Calculated properties

Task: estimate the AM05 result for Fe3 Ni2 Pd4 Si3 (space group #164) (remark: doubtful: the average over energy may be far from the value at the Fermi level itself, and can even change the other way).
Answer: average DOS within approximately ±0.4 eV of the Fermi level 0.891 states/eV per atom

Task: estimate the PBEsol result for NiAs-type CrSb (nonmagnetic calculation).
Answer: average DOS within approximately ±0.4 eV of the Fermi level 1.229 states/eV per atom